[PBE] Al2Ti3Y3C2 [P4mm]: mean atomic volume = 18.8 Å³/atom
[r2SCAN+D3(BJ)] AlB3N4 [Imm2], at 6 GPa (remark: doubtful): directionally averaged hole effective mass (harmonic mean) = 1.106 mₑ
[r2SCAN] zinc-blende ZnO (remark: doubtful: it includes the strain energy of another functional's geometry): heat of formation = -1.65 eV per atom; vs measured: ZnO (zincite, P63mc): formation enthalpy -348.3 kJ/mol, or -1.805 eV/atom (298 K)
[PET-OMat-S (machine-learned potential)] FeCo2Mn [Pmmm] (remark: without LO-TO splitting): highest-frequency Γ mode without LO–TO splitting = 267 cm⁻¹
[LDA] SnCu2Ni [P-6m2], lattice parameters set to AgCu2Sn values: mean density of states in a window of roughly ±0.2 eV centred on EF = 0.630 states/eV per atom, Fermi velocity averaged over the Fermi surface = 5.397 10⁵ m/s
[PBE] Ga3Ge2 [P4/mbm]: heat of formation = 0.15 eV per atom
[MEAM (force field)] Fe2Mn [Cmmm], under biaxial strain of +1.5% in the (001) plane: energy relative to the unstrained structure = 4.985 meV per atom, mean biaxial stress (tension positive) = 4.330 GPa
[MACE-MPA-0+D3(BJ) (machine-learned potential)] ordered Sn0.5Si0.5O2 [Ima2]: heat of formation = -2.15 eV per atom
[rSCAN] MnSe [P63/mmc], under biaxial strain of +1.5% in the (10-10) plane: highest spin magnetic moment among all atomic sites = 4.110 μB
[r2SCAN] Li2PdIn [F-43m], at 5 GPa: mean density of states in a window of roughly ±0.2 eV centred on EF = 0.334 states/eV per atom, Fermi velocity averaged over the Fermi surface = 9.777 10⁵ m/s
[GFN1-xTB (tight binding)] ZrSi5N8 [I-4], -0.75% biaxial strain in the (001) plane: mean atomic volume = 11.0 Å³/atom
[HSE06@PBE] rock-salt MgSe [Fm-3m]: calculated bandgap energy = 2.71 eV; vs measured: MgSe (zinc blende, F-43m): band gap 4.05 eV (300 K)
[PBEsol] ScCsRb2F6 [I4/m], under biaxial strain of -2.4% in the (110) plane (remark: doubtful): directionally averaged hole effective mass (harmonic mean) = 3.580 mₑ
[CHGNet 0.3.0 (machine-learned potential)] Zr2Ag [I4/mmm] (remark: doubtful: it relaxed to a cell whose proportions differ from the given one's by over 8%; without LO-TO splitting): highest-frequency Γ mode without LO–TO splitting = 174 cm⁻¹
[PBEsol] rock-salt MgS [Fm-3m], +1% biaxial strain in the (001) plane: wavenumber of the lowest-lying optical phonon at the Brillouin zone centre (negative if imaginary) = 220.7 cm⁻¹, average high-frequency dielectric constant = 5.536, long-wavelength refractive index n∞ averaged over polarisation directions = 2.353, birefringence (ne − no) = -0.008; vs measured: unstrained MgS (Fm-3m): refractive index 2.271 (at 589 nm, 298 K); unstrained MgS (rock-salt, Fm-3m): electronic permittivity 5.11
[HSE06] ordered SrZr0.5Ti0.5O3 [I4/m]: calculated bandgap energy = 4.13 eV